DFT results

[one-shot HSE06 on r2SCAN+rVV10 orbitals and geometries] a free-standing (01-12) film of 8 cation layers cut from α (corundum, R-3c) Al2O3, indexed on a 4.8 × 4.8 × 13.0 Å cell, with 1 × (O replaced by 2 F) on each face per 24 Å² cell (remark: this method missed its lab check; the k-mesh can miss a band edge): ionization energy from the bulk VBM averaged over both surfaces = 10.73 eV